Simulation summary

According to HSE, Zn4S3O in P63mc has a calculated band gap of 2.7 eV. At the HSE level, AgPdZn2 in P4/mmm shows a calculated band gap of 0.0 eV. At the N12-SX level, AlCaOP in P63mc (on the lattice of CaAlAsO) shows a calculated band gap of 3.3 eV. According to HSE, Ag2AlCu in I4/mmm (remark: doubtful: it relaxed to a cell whose proportions differ from the given one's by over 8%) has a calculated band gap of 0.0 eV.